Sr3Mg2In (P-3m1) / r2SCAN / color coordinate L*: 84 / CIELAB red-green coordinate a*: -4 / b* (CIELAB color): 3 / C*: 5
rhombohedral AuCu₈Se₆ (R3̄) / r2SCAN / color coordinate L*: 64 / CIELAB red-green coordinate a*: 1 / b* (CIELAB color): -6 / C*: 6
VCoAs (F-43m) / r2SCAN / color coordinate L*: 75 / CIELAB red-green coordinate a*: -1 / b* (CIELAB color): -3 / C*: 4
orthorhombic In₂ZnCu₈ (Immm) / r2SCAN / color coordinate L*: 88 / CIELAB red-green coordinate a*: 4 / b* (CIELAB color): 15 / C*: 15
rhombohedral GaCuNiLa (R3m) / r2SCAN / color coordinate L*: 78 / CIELAB red-green coordinate a*: 4 / b* (CIELAB color): 4 / C*: 6
Sc5NbN6 (C2/m) / r2SCAN / color coordinate L*: 43 / CIELAB red-green coordinate a*: -4 / b* (CIELAB color): -17 / C*: 17
tetragonal BiIn (P4/nmm) / r²SCAN+rVV10 / color coordinate L*: 88 / CIELAB red-green coordinate a*: -1 / b* (CIELAB color): 10 / C*: 10
Sc2AgSi3 (Fmmm) / r2SCAN / color coordinate L*: 77 / CIELAB red-green coordinate a*: 0.00 / b* (CIELAB color): 2 / C*: 2
orthorhombic InAgHf (Pmmn) / r2SCAN / color coordinate L*: 76 / CIELAB red-green coordinate a*: -3 / b* (CIELAB color): 3 / C*: 4
trigonal Ni₁₂Y₂P₇ (P3̄) / r2SCAN / color coordinate L*: 74 / CIELAB red-green coordinate a*: 3 / b* (CIELAB color): 4 / C*: 5
tetragonal AuPd₂La (P4/mmm) / r2SCAN / color coordinate L*: 73 / CIELAB red-green coordinate a*: 8 / b* (CIELAB color): -1 / C*: 8
orthorhombic Ni₂Y₃Si₃ (Cmcm) / r2SCAN / color coordinate L*: 73 / CIELAB red-green coordinate a*: -4 / b* (CIELAB color): 3 / C*: 5
tetragonal ZnNi₅Mg₂B₂ (P4/mbm) / r2SCAN / color coordinate L*: 81 / CIELAB red-green coordinate a*: -4 / b* (CIELAB color): 9 / C*: 10
IrS4 (P21/c) / r²SCAN+rVV10 / color coordinate L*: 62 / CIELAB red-green coordinate a*: -3 / b* (CIELAB color): -1 / C*: 3
CaNbPd6 (P4/mmm) / r2SCAN / color coordinate L*: 82 / CIELAB red-green coordinate a*: 0.00 / b* (CIELAB color): 5 / C*: 5
orthorhombic W₅Ti (Cmmm) / r2SCAN / color coordinate L*: 79 / CIELAB red-green coordinate a*: 1 / b* (CIELAB color): 3 / C*: 3
tetragonal Y₃Te₂S (I4/mmm) / r²SCAN+rVV10 / color coordinate L*: 64 / CIELAB red-green coordinate a*: 19 / b* (CIELAB color): 23 / C*: 30
tetragonal SnCa₂SrN (P4/mmm) / r²SCAN+rVV10 / color coordinate L*: 49 / CIELAB red-green coordinate a*: -2 / b* (CIELAB color): -15 / C*: 15
hexagonal InPtPdLa (P6̄m2) / r2SCAN / color coordinate L*: 69 / CIELAB red-green coordinate a*: 10 / b* (CIELAB color): -2 / C*: 10
filled skutterudite Fe₄YbP₁₂ / r2SCAN / color coordinate L*: 73 / CIELAB red-green coordinate a*: -2 / b* (CIELAB color): -1 / C*: 2
monoclinic Ru₂Sc₂Si₂C (C2/m) / r2SCAN / color coordinate L*: 75 / CIELAB red-green coordinate a*: 0.00 / b* (CIELAB color): 3 / C*: 3
AgZn8Ga2 (C2/m) / r2SCAN / color coordinate L*: 92 / CIELAB red-green coordinate a*: 0.00 / b* (CIELAB color): -1 / C*: 1
rhombohedral MoEuF₆ (R3̄) / r²SCAN+U / color coordinate L*: 23 / CIELAB red-green coordinate a*: -1 / b* (CIELAB color): -3 / C*: 3
orthorhombic Rh₆Mg₅Ca (Immm) / r2SCAN / color coordinate L*: 79 / CIELAB red-green coordinate a*: 1 / b* (CIELAB color): 5 / C*: 5